DFT results

Crystal & Symmetry & Theory & Result \\
\hline
hexagonal perovskite Ba$_3$MgO$_9$Sb$_2$ & - & HSE06 & theoretical least direct gap 4.79 eV; theoretical band gap with spin-orbit coupling 4.79 eV \\
AsCa$_2$NZn & P2$_1$/m & HSE06 & theoretical least direct gap 1.72 eV \\